First-principles data

| Crystal | Case | Method | Sn–H interatomic distance (central atom to ligand) [Å] | Internuclear separation R(Sn–N) [Å] | Smallest H–Sn–H valence angle [°] | Widest H–Sn–H angle [°] | min ∠H-Sn-N [°] | Maximum H–Sn–N valence angle [°] |
|---|---|---|---|---|---|---|---|---|
| gaseous SnH3(hmds) | name: (bis(trimethylsilyl)amido)trihydridotin | ωB97X-D3(BJ) | 1.703 | 2.025 | 109 | 111 | 108 | 109 |